{"compound": "Cu₂In₂SeS₃", "space_group": "C2", "method": "r²SCAN", "mean Bader basin volume (Cu) [Å³]": 14.5, "mean Bader basin volume (In) [Å³]": 19.4, "mean Bader basin volume (Se) [Å³]": 29.9, "mean Bader basin volume (S) [Å³]": 26.1}
{"compound": "sodalite-type Ca₄Al₆O₁₂S", "space_group": "I-43m", "method": "r²SCAN", "mean Bader basin volume (Ca) [Å³]": 14.2, "mean Bader basin volume (Al) [Å³]": 3.5, "mean Bader basin volume (O) [Å³]": 19.8, "mean Bader basin volume (S) [Å³]": 51.1}
{"compound": "ZnCr2O7", "space_group": "P21", "method": "r²SCAN", "mean Bader basin volume (Zn) [Å³]": 10.8, "mean Bader basin volume (Cr) [Å³]": 7.4, "mean Bader basin volume (O) [Å³]": 17.9}
{"compound": "Sc₃Mg₃Pd₂Au", "space_group": "P-62m", "method": "r²SCAN", "mean Bader basin volume (Sc) [Å³]": 12.9, "mean Bader basin volume (Mg) [Å³]": 6.9, "mean Bader basin volume (Pd) [Å³]": 37.3, "mean Bader basin volume (Au) [Å³]": 41.8}
{"compound": "KNa₂Tl₃F₆", "space_group": "C2/m", "method": "r²SCAN", "mean Bader basin volume (K) [Å³]": 19.0, "mean Bader basin volume (Na) [Å³]": 8.4, "mean Bader basin volume (Tl) [Å³]": 27.0, "mean Bader basin volume (F) [Å³]": 16.2}
{"compound": "Bi₃Te", "space_group": "Pmmn", "method": "r2SCAN+rVV10", "mean Bader basin volume (Bi) [Å³]": 32.7, "mean Bader basin volume (Te) [Å³]": 36.1}
{"compound": "LaSc₂MgPd₄", "space_group": "R-3m", "method": "r²SCAN", "mean Bader basin volume (La) [Å³]": 23.1, "mean Bader basin volume (Sc) [Å³]": 11.4, "mean Bader basin volume (Mg) [Å³]": 5.6, "mean Bader basin volume (Pd) [Å³]": 26.8}
{"compound": "SrY₂RhO₆", "space_group": "P2₁/c", "method": "r²SCAN", "mean Bader basin volume (Y) [Å³]": 13.1, "mean Bader basin volume (Sr) [Å³]": 16.3, "mean Bader basin volume (Rh) [Å³]": 11.1, "mean Bader basin volume (O) [Å³]": 13.8}
{"compound": "Sc₃Zr", "space_group": "Pmm2", "method": "r²SCAN", "mean Bader basin volume (Sc) [Å³]": 17.8, "mean Bader basin volume (Zr) [Å³]": 42.9}
{"compound": "Pt2RhAl", "space_group": "Fmmm", "method": "r²SCAN", "mean Bader basin volume (Pt) [Å³]": 18.5, "mean Bader basin volume (Rh) [Å³]": 15.8, "mean Bader basin volume (Al) [Å³]": 4.7}
{"compound": "CuP2O6", "space_group": "C2/c", "method": "r2SCAN+U", "mean Bader basin volume (Cu) [Å³]": 12.6, "mean Bader basin volume (P) [Å³]": 2.9, "mean Bader basin volume (O) [Å³]": 16.8}
{"compound": "CaAgSb", "space_group": "P6₃mc", "method": "r2SCAN+rVV10", "mean Bader basin volume (Ca) [Å³]": 14.3, "mean Bader basin volume (Ag) [Å³]": 24.0, "mean Bader basin volume (Sb) [Å³]": 35.3}